DFT results

According to DFT (r2SCAN), As$_{4}$CaCo$_{4}$K [P4/mmm] (spin-unpolarized) has a computed band gap of 0.00 eV.

At the DFT (r2SCAN) level, hexagonal tripotassium bismuthide [P6$_{3}$/mmc] shows a computed band gap of 0.45 eV.

At the DFT (r2SCAN) level, FeNi$_{2}$Pt$_{2}$Th [Cmmm] shows a computed band gap of 0.00 eV.

According to r2SCAN+rVV10, Bi$_{4}$O$_{5}$Se [C2/m] has a computed band gap of 1.09 eV.

At the r2SCAN+rVV10 level, MnO$_{3}$Pt [R$\bar{3}$] shows a computed band gap of 1.18 eV.

At the r2SCAN+U level, chromium difluoride (CrF$_{2}$) [P2$_{1}$/c] shows a computed band gap of 1.97 eV.

According to hybrid DFT (HSE06), IPS [P2$_{1}$/c] has a computed band gap of 2.62 eV.

At the DD-r2SCANH with spin-orbit coupling level, NaBeAs [P4/nmm] shows a computed band gap of 2.27 eV.

According to hybrid DFT (HSE06), ordered LuGa$_{0.5}$Al$_{0.5}$O$_{3}$ [Ibca] has a computed band gap of 5.50 eV.

At the hybrid DFT (HSE06) level, chloromagnesite (magnesium dichloride) shows a computed band gap of 6.94 eV. Experimentally, it has a band gap of 9.2 eV.

At the r2SCAN+U level, Mn$_{2}$O$_{4}$V [Imma] shows a computed band gap of 0.93 eV.

At the hybrid DFT (HSE06) level, PdRb$_{2}$Sb$_{2}$ [Cmcm] shows a computed band gap of 1.30 eV.